First-principles data

monoclinic HfO2 (space group P21/c), Ru on Hf's site, charge +1, spin 3/2, about C1 symmetry, nucleus: Ru with 6 O at 1.87 to 2.06 Å, part of the defect and with the most spin; HSE06 (remark: transition-metal guests' couplings missed their lab check; the orbital term is left out, and may be large); ¹⁰¹Ru Fermi-contact hyperfine parameter: 68.7 MHz; axial HFC constant b for Ru-101 (A_parallel = a + 2b): -2.23 MHz
ZnO, Ru_{Zn}, charge +1, spin 5/2, about C3v symmetry, nucleus: Ru with 4 O at 2.04 to 2.05 Å, part of the defect and with the most spin; HSE06 (remark: transition-metal guests' couplings missed their lab check; the orbital term is left out, and may be large); ¹⁰¹Ru Fermi-contact hyperfine parameter: 84.4 MHz; axial HFC constant b for Ru-101 (A_parallel = a + 2b): -0.03 MHz